First-principles data

intermetallic Pd3AuZn4 (space group P4/mmm)
functional: DFT (r2SCAN)
mean Bader atomic volume of palladium: 16.8 Å³
mean Bader atomic volume of gold: 19.5 Å³
mean Bader atomic volume of zinc: 11.3 Å³

CaAl3B4O12 (space group R32)
functional: DFT (r2SCAN)
mean Bader atomic volume of calcium: 11.4 Å³
mean Bader atomic volume of aluminum: 3.2 Å³
mean Bader atomic volume of boron: 1.4 Å³
mean Bader atomic volume of oxygen: 13.0 Å³

Zr13Co2 (space group P-1)
functional: DFT (r2SCAN)
mean Bader atomic volume of zirconium: 21.5 Å³
mean Bader atomic volume of cobalt: 22.5 Å³

lithium scandium neptunium selenide Li3ScNp2Se6 (space group C2/m)
functional: DFT (r2SCAN)
mean Bader atomic volume of lithium: 4.1 Å³
mean Bader atomic volume of scandium: 11.1 Å³
mean Bader atomic volume of neptunium: 21.6 Å³
mean Bader atomic volume of selenium: 35.8 Å³

iron fluoride FeF6 (space group C2/c)
functional: r²SCAN+U+rVV10
mean Bader atomic volume of iron: 6.6 Å³
mean Bader atomic volume of fluorine: 13.9 Å³

intermetallic AuSn (space group Fm-3m)
functional: DFT (r2SCAN)
mean Bader atomic volume of gold: 25.6 Å³
mean Bader atomic volume of tin: 20.5 Å³

lanthanum iridium indium germanide La2Ir4InGe3 (space group P-4m2)
functional: DFT (r2SCAN)
mean Bader atomic volume of lanthanum: 20.4 Å³
mean Bader atomic volume of iridium: 22.7 Å³
mean Bader atomic volume of indium: 16.6 Å³
mean Bader atomic volume of germanium: 15.3 Å³

lanthanum yttrium oxide LaY15O24 (space group C2)
functional: DFT (r2SCAN)
mean Bader atomic volume of lanthanum: 19.1 Å³
mean Bader atomic volume of yttrium: 13.0 Å³
mean Bader atomic volume of oxygen: 16.3 Å³

Ba2PtAg3Sn4 (space group P-4m2)
functional: DFT (r2SCAN)
mean Bader atomic volume of barium: 27.5 Å³
mean Bader atomic volume of platinum: 27.7 Å³
mean Bader atomic volume of silver: 24.1 Å³
mean Bader atomic volume of tin: 26.9 Å³

intermetallic Zr3IrAu2Zn3 (space group P-62m)
functional: DFT (r2SCAN)
mean Bader atomic volume of zirconium: 14.2 Å³
mean Bader atomic volume of iridium: 22.6 Å³
mean Bader atomic volume of gold: 24.3 Å³
mean Bader atomic volume of zinc: 14.7 Å³

alpha-VNaO3
functional: DFT (r2SCAN)
mean Bader atomic volume of sodium: 8.5 Å³
mean Bader atomic volume of vanadium: 7.6 Å³
mean Bader atomic volume of oxygen: 17.7 Å³

intermetallic ScPtAl5 (space group P4/mmm)
functional: DFT (r2SCAN)
mean Bader atomic volume of scandium: 11.6 Å³
mean Bader atomic volume of platinum: 38.9 Å³
mean Bader atomic volume of aluminum: 13.9 Å³